Calculated properties

Zr-Ni-Au-Al compound ZrNiAuAl in P3̄m1 by DFT-r2SCAN => electrical resistivity at 300 K 38 μΩ·cm